First-principles data

compound & system & theory & remark & result \\
\hline
initially bare monoclinic HfO2(-111), after adding 10.7 HCl per nm² & one impact of a neutral 25 eV Ar atom, incident along the normal, on a line that passes 1.65 Å from Cl 1.4 Å below the top and 0.67 Å from H 4.0 Å below the top, slab at 0 K & r2SCAN molecular dynamics & not checked against measurements; the total energy wasn't well conserved; one trajectory, not a mean & final translational energy E_f of scattered Ar 1.44 eV; E_out/Ein for reflected Ar 5.7 %; kinetic energy of the HfCl6OH4 (stretched, or already in pieces) ejected from the front 0.78 eV; rotational and vibrational kinetic energy of the HfCl6OH4 (stretched, or already in pieces) ejected from the front (as it comes clear) 0.79 eV \\
reconstructed β-Si3N4(0001) surface, free of adsorbates & one impact of a neutral 25 eV Ar atom, impinging along the normal, 0.1 Å from the highest Si atom, its line 0.10 Å from an Si 0.6 Å down from the top and 1.66 Å from an N at the top, 0 K slab & r2SCAN molecular dynamics & not checked against measurements; one trajectory, not a mean & final translational energy E_f of scattered Ar 2.31 eV; E_out/Ein for reflected Ar 9.2 %; angle of reflection θr of Ar relative to the normal 17 degrees; change in flight direction of the Ar projectile on reflection 163 degrees \\
dimerized Si(100) (2×1) with a single F chemisorbed on every dimer atom & one impact of a neutral 50 eV Ar atom, normal incidence at 0 K, aimed 0.1 Å off the highest Si, the path missing an F 1.5 Å above the top by 0.59 Å and a top-level Si by 0.10 Å & r2SCAN molecular dynamics & not checked against measurements; one trajectory, not a mean & final translational energy E_f of scattered Ar 1.08 eV; E_out/Ein for reflected Ar 2.2 %; angle of reflection θr of Ar relative to the normal 29 degrees; change in flight direction of the Ar projectile on reflection 151 degrees \\